Simulation summary

- KTaS3 (space group Pm-3m): PBE volume 23.0 Å³/atom